otherwise clean Si0.5Ge0.5(001)-2×1, reaction H* + H* → H2(g) (recombinative desorption) at the two atoms of one dimer (Si-H and Si-H), 2.46 nm² cell by transition-state theory on r²SCAN+rVV10 (remark: this method missed its lab check on barriers; one random arrangement of the alloy) => log10 of the rate constant of crossing the barrier in s⁻¹ (400 °C) -4.4, log10 of the rate constant of crossing the barrier in s⁻¹ (600 °C) -0.3, log10 of the rate constant of crossing the barrier in s⁻¹ (800 °C) 2.3, log10 of the rate constant of crossing the barrier in s⁻¹ (1000 °C) 4.1
otherwise H-terminated Si(110), reaction GeH3Cl(g) → GeH3* + Cl* (dissociative adsorption) at two bonded surface atoms (bare Si and bare Si), cell cross-section 1.25 nm² parallel to the surface by transition-state theory on r²SCAN+rVV10 (remark: this method missed its lab check on barriers) => log10 of the rate constant of crossing the barrier in s⁻¹ (from the adsorbed state, 800 °C) 11.9, log10 of the rate constant of crossing the barrier in s⁻¹ (from the adsorbed state, 1000 °C) 11.9